Formula & Space group & Theory & Energy of formation [eV per atom] \\
\hline
BaSrNCl & R3m & r2SCAN+D4+SOC & -1.68 \\